Calculated properties

tetragonal FeCuTlSe2 (space group No. 119) by HSE06 → calculated bandgap energy 1.3 eV